gaseous ScCl3(thf)⁺, doublet, cation of: trichloro(tetrahydrofuran)scandium by ωB97X-D3(BJ) → most positive spin population of an individual chlorine atom from Hirshfeld analysis 0.50, Hirshfeld spin population on the tetrahydrofuran ligand 0.00